First-principles data

| Crystal | Space group | Case | Theory | Remark | Surface formation energy [J m-2] |
|---|---|---|---|---|---|
| hexagonal Nb2Co3Al (10-10) surface | P6_3/mmc | 8.4 Å thick layer | r²SCAN | - | 2.94 |
| cubic SiN2 (110) surface | Pa-3 | 4.7 Å thick layer | HSE | - | 4.91 |
| rhombohedral NaN3 (10-10) surface | R-3m | 7.4 Å thick layer | HSE | - | 0.42 |
| orthorhombic ScTiIr (100) surface | Pnma | 9.7 Å thick layer | HSE | doubtful: it includes the strain energy of another functional's geometry | 1.92 |
| tetragonal ThCuAsO (100) surface | P4/nmm | 5.9 Å thick layer | GGA-PBEsol | - | 1.54 |
| orthorhombic La2AgCu (100) surface | Pmn2_1 | 9.4 Å thick layer | BLYP | doubtful: it includes the strain energy of another functional's geometry | 0.80 |
| orthorhombic CrIr2 (001) surface | Cmcm | 6.4 Å thick layer | PET-OMat-S (machine-learned potential) | - | 2.49 |
| tetragonal V7Co (100) surface | I4/mmm | 8.2 Å thick layer | HSE12s | doubtful: it includes the strain energy of another functional's geometry | 2.94 |
| monoclinic ordered In0.5Ga0.5P (010) surface | Cm | 10.0 Å thick layer | r²SCAN | - | 0.77 |
| orthorhombic Rb2GeClBr3 (100) surface | Immm | 12.9 Å thick layer | PBEsol+D3(BJ) | doubtful: it includes the strain energy of another functional's geometry | 0.32 |
| tetragonal Rb2HgGeSe4 (100) surface | I-4 | 7.7 Å thick layer | r2SCAN+SOC | doubtful: it includes the strain energy of another functional's geometry | 0.17 |
| tetragonal Cs2HgF4 (001) surface | I4/mmm | 14.2 Å thick layer | r²SCAN | - | 0.15 |
| tetragonal TiNb2Ge2 (100) surface | P4/mbm | 13.5 Å thick layer | GGA-PBEsol | - | 2.62 |
| tetragonal Ti2Ni (001) surface | I4/mmm | 14.4 Å thick layer | r2SCAN+rVV10 | - | 2.50 |
| tetragonal EuCuOSe (100) surface | P4/nmm | 3.9 Å thick layer | GGA-PBEsol | - | 0.63 |
| tetragonal Fe3Al4 (100) surface | I4/mmm | 7.4 Å thick layer | MACE-MPA-0 (machine-learned potential) | - | 1.86 |
| ilmenite-type ZnSnO3 (10-11) surface | R-3 | 4.4 Å thick layer | HISS | doubtful: it includes the strain energy of another functional's geometry | 1.77 |
| tetragonal Hf2CN (110) surface | P4/nmm | 9.1 Å thick layer | mBEEF | doubtful: it includes the strain energy of another functional's geometry | 1.51 |
| RbK2Bi | P-6m2 | (11-20) surface, 12.4 Å film | r²SCAN | - | 0.25 |
| tetragonal HfZrAuAg (110) surface | P4mm | 9.8 Å thick layer | PET-OMAD-S (machine-learned potential) | - | 1.60 |
| tetragonal TiNbV (110) surface | P4/nmm | 6.7 Å thick layer | SCAN+rVV10 | doubtful: it includes the strain energy of another functional's geometry | 2.38 |
| rhombohedral NaCd4As3 (11-20) surface | R-3m | 4.4 Å thick layer | DFT-LDA | doubtful: it includes the strain energy of another functional's geometry | 0.56 |
| hexagonal KLuO2 (11-20) surface | P6_3/mmc | 8.4 Å thick layer | optPBE-vdW | doubtful: it includes the strain energy of another functional's geometry | 1.24 |
| CaMg2Rh | Pnma | (010) surface, 11.7 Å film | r²SCAN | - | 0.87 |